fluorite-type NbH2 [Fm-3m] | r2SCAN meta-GGA | spread of SC gap Δ(k) over the FS, r2SCAN: 25 % | clean-limit coherence length: 549 nm | clean-limit London penetration depth (r2SCAN): 39 nm | r2SCAN-calculated λ × mean-squared phonon energy: 1096 meV² | logarithmic average phonon frequency ω_log in r2SCAN: 22.3 meV